Computed values

According to PET-MAD-S 1.6 (machine-learned potential), Sc2CuIn in P4/mmm has a bulk elastic modulus of 76 GPa. At the PBEsol level, La₂C₂N₄IBr in Pm shows a bulk elastic modulus of 76 GPa.